First-principles data

According to r2SCAN+rVV10, the (0001) surface of CoAl3 [P63/mmc] (7.5 Å film) has an E_vac − E_F of 3.60 eV.